First-principles data

Au at the Si position (Au_Si) in zinc-blende CSi (3C polytype, charge -1, spin 1, about C3v symmetry, nucleus: Si with 4 C at 1.82 to 1.90 Å, 3.06 Å from the atom with the most spin, mean of 3 alike) was studied in r2SCAN on HSE06 geometries (remark: the ground state is unsure; the isotropic part lacks core polarization), where its ²⁹Si isotropic hyperfine coupling constant equals -6.07 MHz and its ²⁹Si anisotropic hyperfine parameter b (with A∥ = a + 2b) equals -0.49 MHz. Within PBEsol on HSE06 geometries, Au on Si's site next to Ga on Si's site in diamond cubic Si in Fd-3m (charge -1, spin 1/2, about Cs symmetry, nucleus: Si with 3 Si at 2.32 to 2.36 Å and 1 Au at 2.36 Å, 4.1 Å from the atom with the most spin) (remark: rough, as it's sensitive to the k-mesh; the isotropic part lacks core polarization) is found to have a ²⁹Si isotropic hyperfine coupling constant of 12.8 MHz and a ²⁹Si anisotropic hyperfine parameter b (with A∥ = a + 2b) of 0.78 MHz.